At the rVV10 level, CoTeCl in P-1 (on the lattice of CoSeCl) shows a calculated smallest direct gap of 0.530 eV.
According to PBEsol, Ta5Sn3 in I4/mcm has an atomic volume of 19 Å3/atom.
At the r2SCAN level, Ru2RhAgAl6 in Amm2 shows a theoretical density of 6.774 g/cm^3, a mean NN distance of 2.570 angstrom, an a-axis length of 4.421 angstrom, a b-axis length of 4.423 angstrom, a unit cell dimension c of 14.41 angstrom and a mean distance d_avg of the 14 nearest atoms from the Rh site of 2.837 angstrom.
At the MGGAC level, ErIrSi3 in I4mm (+1.6% uniaxial strain along [001], other dimensions held) shows a calculated electronic band gap of 0.0 eV.
At the r2SCAN level, Cd2Sn2S3Se in R-3m shows a calculated electronic band gap of 0.2 eV.
At the PET-OMAD-S+D3(BJ) (machine-learned potential) level, Rb4Te3Se in Pm (+3% biaxial strain in the (001) plane, other dimensions held) shows a strain-induced change in total energy of 8.623 meV/atom and a direction-averaged in-plane stress σ_ip (positive for tension) of 1.250 GPa.
At the HSE06+D3(BJ) level, C2H10N2O5 in P21212 shows a calculated electronic band gap of 5.1 eV.
According to PBEsol, Al4As3Sb in I212121 has a ν_VRH of 0.271, a Vickers hardness predicted by an empirical model of 5.441 GPa, a v_L (polycrystal) of 5.442 km s⁻¹, a transverse elastic wave velocity in the polycrystal of 3.052 km s⁻¹ and a Debye temperature from elastic constants of 348.7 K.
At the v2-sregTM level, SrNiO2 in P4/mmm shows an electronic DOS in a window of about ±0.2 eV centered on the Fermi energy of 0.513 states/eV per atom, a ⟨v_F⟩ of 2.433 10⁵ m/s, a spin polarization near the Fermi level of -54.39 % and a max. atomic spin moment m_s of 0.495 Bohr magnetons.
According to r2SCAN, V8Zn in I4/mmm (uniaxial [100] strain of +1%) (remark: doubtful: the average over energy may be far from the value at the Fermi level itself, and can even change the other way) has an electronic DOS in a window of about ±0.2 eV centered on the Fermi energy of 1.150 states/eV per atom.
According to optB88-vdW, YPd6Sb in P4/mmm (+2.4% uniaxial strain along [001]) has an electronic DOS in a window of about ±0.2 eV centered on the Fermi energy of 0.449 states/eV per atom.
At the PBEsol level, FeMnO3 in P21/m (P = 8 GPa) shows an electronic DOS in a window of about ±0.2 eV centered on the Fermi energy of 0.401 states/eV per atom, a spin polarization near the Fermi level of -77.57 % and a max. atomic spin moment m_s of 3.614 Bohr magnetons.